DFT results

With r2SCAN+rVV10, we obtain for tricarbonyl(2,3-dimethylbutadiene)ruthenium adsorbed on bare TiC(100) (1.21 nm² cell) a minimum distance between carbon atoms of the molecule and surface carbon atoms of 1.41 Å, a nearest-neighbour distance from the molecule's O to surface Ti of 2.11 Å, a nearest-neighbour distance from the molecule's C to surface Ti of 2.31 Å, a Δd_max(C–O)/d_0 upon adsorption of 12 % and a Q_Bader(adsorbate) of -1.00 e.